Simulation summary

compound & space group & functional & result \\
\hline
Sr2Cu4Sb3As & P-4m2 & r2SCAN & interband ε2 (3 eV) 16; interband ε2 (5 eV) 7.8 \\
calcium gallium germanide (Ca$_{2}$GaGe$_{2}$) & P4/mbm, tetragonal & r2SCAN & interband ε2 (0.5 eV) 37; interband ε2 (0.75 eV) 35; interband ε2 (1 eV) 33; interband ε2 (1.25 eV) 28; interband ε2 (1.5 eV) 25; interband ε2 (2 eV) 17 \\
Ti$_{2}$Pt$_{9}$Sn intermetallic & P4/mmm, tetragonal & r2SCAN & interband ε2 (0.5 eV) 33; interband ε2 (0.75 eV) 37; interband ε2 (1 eV) 51; interband ε2 (1.25 eV) 38; interband ε2 (1.5 eV) 29; interband ε2 (2 eV) 40 \\
V$_{2}$W$_{3}$Mo$_{2}$ intermetallic & C2/m, monoclinic & r2SCAN & interband ε2 (3 eV) 21; interband ε2 (5 eV) 22 \\
Mg$_{12}$CuIn$_{3}$ intermetallic & P4/mmm, tetragonal & r2SCAN & interband ε2 (3 eV) 5.9; interband ε2 (5 eV) 1.1 \\
CaAu$_{2}$Bi intermetallic & Fm$\bar{3}$m, cubic & r2SCAN & interband ε2 (3 eV) 7.5; interband ε2 (5 eV) 6.7 \\
barium palladium tin sulfide (BaPd$_{2}$SnS$_{4}$) & I$\bar{4}$2m, tetragonal & r2SCAN & interband ε2 (0.5 eV) 30; interband ε2 (0.75 eV) 17; interband ε2 (1 eV) 7.4; interband ε2 (1.25 eV) 6.1; interband ε2 (1.5 eV) 10; interband ε2 (2 eV) 6.5 \\
zirconium zinc germanide (Zr$_{5}$ZnGe$_{3}$) & P6$_{3}$/mcm, hexagonal & r2SCAN & interband ε2 (0.5 eV) 58; interband ε2 (0.75 eV) 25; interband ε2 (1 eV) 19; interband ε2 (1.25 eV) 21; interband ε2 (1.5 eV) 20; interband ε2 (2 eV) 17 \\
ScMg2Pt3 & P4/mmm & r2SCAN & interband ε2 (3 eV) 7.3; interband ε2 (5 eV) 9.5 \\
nickel platinum germanide (NiPt$_{2}$Ge$_{3}$) & C2/m, monoclinic & r2SCAN & interband ε2 (3 eV) 11; interband ε2 (5 eV) 10 \\
Hf2FeRu & P4/mmm & r2SCAN & interband ε2 (0.5 eV) 49; interband ε2 (0.75 eV) 35; interband ε2 (1 eV) 24; interband ε2 (1.25 eV) 25; interband ε2 (1.5 eV) 19; interband ε2 (2 eV) 19 \\
HfRh$_{4}$Al$_{3}$ intermetallic & R$\bar{3}$m, rhombohedral & r2SCAN & interband ε2 (0.5 eV) 35; interband ε2 (0.75 eV) 24; interband ε2 (1 eV) 18; interband ε2 (1.25 eV) 17; interband ε2 (1.5 eV) 16; interband ε2 (2 eV) 16 \\